Calculated properties

When GeZrO4 in P-4m2 is calculated with DFT-PBEsol, the electron effective mass is 0.25 m₀.